Simulation summary

Calculations on the etch step *MoI + *I → MoI2(g) (the Mo is an adatom, and takes I from the terrace) on I-covered Mo(110) (3.6 I atoms per nm² on the terrace) (A = 1.12 nm² per surface cell) with r²SCAN+rVV10 (remark: other bonds change too) yield a molybdenum-iodine distance in the transition-state geometry, for the bond that forms of 2.80 Å, a Mo–I distance at the saddle point, shorter of two bonds broken by the reaction of 3.01 Å, a Mo-I distance at the transition state, a bond that the reaction breaks, longer of two of 3.48 Å and a lower bound for the TS imaginary mode (magnitude) of 16 cm⁻¹.